monoclinic HfO$_2$ (P2$_1$/c, #14), $\mathrm{N_{i}}$–$\mathrm{Ti_{Hf}}$ pair, total spin moment of 1 μB in the +2 charge state and 0 μB in the +1 charge state
functional: r2SCAN meta-GGA
remark: a lower electronic state was found; from an extrapolated curve; such values missed their lab check
E$_{rel}$ (q = +2, from the q = +1 geometry): 1.61 eV
Huang–Rhys factor S for relaxation in charge state +2 from the geometry of charge state +1: 39